We ran DFT (r2SCAN) on a sulfur–carbon defect pair (S_O–C_Si) in alpha-quartz O2Si (C1 geometry, q = 0) and found that its average C–O bond length over 3 bonds to the defect C is 1.384 Å and its net spin magnetic moment is 0 Bohr magnetons.